DFT results

Q: What does r2SCAN give for PdNiAuIn2 (space group P3m1)?
A: The electronic density of states near the Fermi level (within about 0.2 eV) is 0.413 states/eV per atom.

Q: What does r2SCAN give for a Si substitutional on C (5-fold site) in Mg2C3 (space group C2/m, no. 12) (1 out of 36)?
A: The energy of substitution is 2.5 eV.

Task: estimate the r2SCAN+SOC result for a neutral Pd vacancy (site 3 of 3) in Sr2Pd4P3Sb (space group P-4m2, no. 115) (30-atom supercell, elemental reference states) (remark: doubtful: it includes the strain energy of another functional's geometry).
Answer: defect formation enthalpy ΔHf 0.8 eV

Q: What does LDA give for RbLiPbCl6 (space group P312, no. 149) (remark: doubtful)?
A: The hole conductivity effective mass (directional harmonic mean) is 7.583 m_0.

Q: What does TM give for the (10-10) surface of LaPdSn (space group P-62m) (6.6 Å film)?
A: The work function φ is 2.8 eV.

Measurements on MoTe2 (P63/mmc) find a band gap of 1.0 eV (2H, indirect, bulk).
Task: estimate the LAK result for 2H-MoTe2 (space group P6_3/mmc, no. 194).
Answer: theoretical widest band gap in the vicinity of the Fermi level 0.935 eV and theoretical E_gap (HOMO-LUMO) 0.935 eV

Q: What does PBEsol+U give for a film with its surfaces parallel to the (001) planes of Ni4ZnO5 (approximately 7 Å thick, {110} in cubic notation, with manganese replacing the outermost nickel)?
A: The ionization potential (IP) is 4.1 eV.

Q: What does HSE06 give for RbGdO2 (space group R-3m, no. 166)?
A: The maximum local spin moment is 6.939 μB.

Task: estimate the AM05 result for Cd3ZnS4 (space group Amm2, no. 38).
Answer: theoretical widest band gap in the vicinity of the Fermi level 1.177 eV and theoretical E_gap (HOMO-LUMO) 1.177 eV

Q: What does GAM give for a C substitutional on B in In2Ga2BAs5 (space group I-4m2, no. 119) (1 out of 5) (remark: doubtful: it includes the strain energy of another functional's geometry)?
A: The energy of substitution is 2.4 eV.

Task: estimate the r2SCAN result for the (001) surface plane of NbW6Mo5 (space group Immm, no. 71) (film 6.7 angstroms in thickness).
Answer: work function φ 4.8 eV

Task: estimate the MACE-MPA-0 (machine-learned potential) result for LiAgBi2ZrO4Se2 (space group I-4m2, no. 119).
Answer: mean atomic volume 16 Å^3/atom

Q: What does PBEsol give for an As substitutional on Te (site 1 of 4) in Cd10SSe5Te4 (space group P1, no. 1) (1 out of 8) (remark: doubtful: the moment doesn't fit the electron count, so bands are partly filled on this k-mesh)?
A: The net μ_spin per cell is 0.554 μB and the maximum local spin moment is 0.133 μB.

Q: What does LDA give for an In substitutional on Ti (3-fold site) in Ti2Mo2S7Te (space group P3m1, no. 156) (1 out of 8) (remark: doubtful: it includes the strain energy of another functional's geometry)?
A: The energy of substitution is 3.3 eV.

Q: What does PBEsol give for the (001) surface plane of ZrTiN2 (space group I4_1/amd, no. 141) (film 4.4 angstroms in thickness)?
A: The surface formation energy is 1.6 J/m^2.

Task: estimate the PBEsol result for LaCoAl (space group Pbcm).
Answer: ΔHf -0.4 eV per atom